Calculated properties

Q: What does r2SCAN+rVV10 give for Bi4Y3La (Cmmm)?
A: The unscreened plasma energy of free electrons is 1.83 eV, the lowest plasmon is 12.85 eV, the sunlight absorbed by an opaque piece is 59 %, the daylight through a 10 nm film is 32 %, the width of hyperbolic range is 0.00 eV and the mean interband ε2 from 800 to 2500 nm is 9.4.

Task: estimate the r2SCAN+rVV10 result for BaS3 (P-421m).
Answer: nearest neighbours (S–S) 2.08 Å and nearest neighbours (Ba–S) 3.21 Å

Q: What does r2SCAN give for SnZnPt (Pnma)?
A: The states at the Fermi level per eV per atom of its element (Pt 5d) is 0.22, the states at the Fermi level per eV per atom of its element (Zn 3d) is 0.009, the states at the Fermi level per eV per atom of its element (Sn 5s) is 0.075 and the states at the Fermi level per eV per atom of its element (Sn 5p) is 0.46.

Task: estimate the r2SCAN+U result for CrGaCuO4 (P4122).
Answer: electron density of states mass 4.7 m_e, effective density of conduction states at 300 K 2.6e+20 per cm³, distance to the next conduction band of its spin 0.00 eV, hole mass 11 m_e, hole density of states mass 17 m_e and effective density of valence states at 300 K 1.8e+21 per cm³

Task: estimate the r2SCAN result for NiYCa (C2/m).
Answer: formation energy -0.2 eV per atom

Task: estimate the r2SCAN+rVV10 result for Sn2US4 (Pbam).
Answer: hole mass (along c) 0.97 m_e

Task: estimate the r2SCAN result for Hf4NbC5 (I4/m).
Answer: nearest neighbours (Nb–C) 2.27 Å and nearest neighbours (Hf–C) 2.30 Å

Task: estimate the r2SCAN result for Zr3Se4 (C2/m).
Answer: hydrostatic bulk modulus 75.4 GPa

Task: estimate the r2SCAN result for Zr4CAs2N (P-3m1) (remark: metallic, and in good metals electrons carry most of the heat).
Answer: bulk over shear modulus 1.57, longitudinal sound speed 6.81 km/s, transverse sound speed 4.00 km/s, mean sound speed 4.43 km/s, Debye temperature 521 K and minimum lattice thermal conductivity 1.3 W/(m K)

Q: What does HSE06 give for C10H14Cl2CoN2O2 (P-1)?
A: The calculated band gap is 4.3 eV.

Task: estimate the r2SCAN shifted to the HSE06 gap result for Ga2Pt2ZrHfLi2 (P-4m2).
Answer: calculated onset above band gap 0.63 eV, onset of direct absorption at 10 per μm 2.50 eV, direct absorption at 589 nm 0.081 per μm and efficiency of an ideal solar cell 0.5 μm thick by direct absorption 11.0 %

Task: estimate the r2SCAN result for Cm2SeF4 (R-3m).
Answer: electron mass (in the ab plane) 21 m_e

Q: What does r2SCAN give for PaCaO2N (I4/mcm)?
A: The distance to the next valence band is 1.33 eV.

Q: What does r2SCAN give for Ag5CeBa2S6 (C2/m)?
A: The electrons per atom (filled shells, Ag 4d) is 9.8, the band centre from the valence band top (filled shells, Ag 4d) is -4.47 eV, the electrons per atom (filled shells, Ba 5p) is 6.0, the band centre from the valence band top (filled shells, Ba 5p) is -13.64 eV, the electrons per atom (filled shells, Ce 5d) is 1.8 and the electrons per atom (filled shells, Ce 4f) is 1.3.

Q: What does r2SCAN give for AuMgSc2 (P4/mmm)?
A: The electrons outside the atoms per formula unit is 0.86.

Q: What does r2SCAN give for V2CrTe4 (Cm)?
A: The elastic constant (C11) is 91.5 GPa, the elastic constant (C12) is 33.7 GPa, the elastic constant (C13) is 25.3 GPa, the elastic constant (C22) is 105 GPa, the elastic constant (C23) is 43.0 GPa and the elastic constant (C33) is 111 GPa.

Task: estimate the r2SCAN result for Cu3NiLa4 (Pm).
Answer: permittivity at 633 nm (ε1) -8.1 and permittivity at 633 nm (ε2) 18

Task: estimate the r2SCAN result for Al3Ti4Sc2N3 (C2/c).
Answer: plasma frequency 2.33 eV, rms Fermi velocity 2.74 ×10⁵ m/s, resistivity times mean free path 26.9 ×10⁻¹⁶ Ω m², lowest plasma frequency 1.61 eV, highest plasma frequency 2.86 eV and resistivity times mean free path along best axis 19.0 ×10⁻¹⁶ Ω m²

Task: estimate the r2SCAN result for Zr2Sc3CaN6 (C2/m).
Answer: unscreened plasma energy of free electrons 3.95 eV, least unscreened plasma energy over polarisations 3.42 eV, lowest plasmon 1.48 eV, width of clear window above plasmon 0.77 eV, sunlight absorbed by an opaque piece 62 % and daylight through a 10 nm film 77 %

Q: What does r2SCAN give for RhMoV2 (Cmcm)?
A: The width of hyperbolic range is 0.00 eV and the mean interband ε2 from 800 to 2500 nm is 58.

Task: estimate the r2SCAN result for InAuBa6 (R-3).
Answer: mean Bader basin volume (Ba) 52.9 Å³, mean Bader basin volume (Au) 64.6 Å³ and mean Bader basin volume (In) 78.8 Å³

Q: What does r2SCAN give for SnRu2LaP (P4/nmm)?
A: The electrons per atom (filled shells, La 5d) is 2.1, the band centre from the Fermi level (filled shells, La 5d) is -2.73 eV, the electrons per atom (filled shells, La 4f) is 0.2, the band centre from the Fermi level (filled shells, La 4f) is -1.72 eV, the electrons per atom (filled shells, Ru 4d) is 7.5 and the band centre from the Fermi level (filled shells, Ru 4d) is -2.35 eV.

Q: What does r2SCAN+rVV10 give for CsEuBr3 (Pnma)?
A: The magnetic moment is 1.4 μB per atom.

Task: estimate the r2SCAN result for Y5AlSn2 (I4/mcm).
Answer: density 5.17 g/cm³

Task: estimate the r2SCAN result for Pd6HfLa (P4/mmm).
Answer: electrons per atom (filled shells, Pd 4d) 9.3 and band centre from the Fermi level (filled shells, Pd 4d) -3.18 eV

Q: What does r2SCAN+U+rVV10 give for CuTlKBr4 (P-1)?
A: The calculated band gap is 0.5 eV.

Task: estimate the r2SCAN result for Pt2RuCr (P4/mmm).
Answer: magnetisation 0.34 T and spin polarisation at Fermi level 47 %

Q: What does r2SCAN give for Pt2ZrSi2 (P4/nmm)?
A: The shear modulus is 67.4 GPa, the Young's modulus is 181 GPa, the Poisson ratio is 0.34, the density is 11.1 g/cm³, the hydrostatic bulk modulus is 189 GPa and the universal anisotropy index is 0.37.

Q: What does r2SCAN+rVV10 give for Ir2CaBaSi2 (P4mm) (remark: metallic, and in good metals electrons carry most of the heat)?
A: The bulk over shear modulus is 1.23, the longitudinal sound speed is 3.60 km/s, the transverse sound speed is 2.25 km/s, the mean sound speed is 2.48 km/s, the Debye temperature is 258 K and the minimum lattice thermal conductivity is 0.55 W/(m K).

Q: What does r2SCAN give for Zn5CuNi4 (P4/mmm)?
A: The volume is 12 Å³ per atom.

Q: What does r2SCAN+rVV10 give for CrKP2Se5S2 (C2)?
A: The largest spin moment within a sphere is 2.77 μB.

Task: estimate the r2SCAN result for VMnMg2N4 (Pmn21).
Answer: states at the Fermi level 0.17 per eV per atom